DFT results

GGA-PBEsol predicts that the step running along [-12-10] that results from misorientation towards (0001) on the (10-11) surface of cobalt metal (Co) in P6_3/mmc (monolayer-high step on the unreconstructed (10-12) vicinal surface, 5.5 Å wide terraces with closely spaced top two planes, edge termination second lowest in PBEsol energy, with 7-fold coordinated Co as its least coordinated atom) has a step relaxation energy per period (unrelaxed minus relaxed) of 61 meV, a number of missing neighbors within 2.92 Å per step period, in excess of those of the terraces of 1.44, a periodicity L along the step direction of 2.45 Å and a step height of 1.87 Å.